Computed values

compound  system  functional  remark  closest Si(ads)–Ni(surf) contact [Å]  nearest-neighbor distance from adsorbate Si to surface Si [Å]  closest H(ads)–Ni(surf) contact [Å]  d_max(Si-H) within the adsorbate [Å]  longest intra-adsorbate Si-Si bond length [Å]
SiH3SiH2SiH2 on PF3-precovered (2.9 nm⁻²) Ni-terminated δ-Ni2Si(100), b<a<c  1.05 nm² cell  rev-vdW-DF2  the layer rearranges into a higher form than its reference, and a lower one may exist; an adsorbate has partly split  2.24  2.78  1.58  1.69  2.82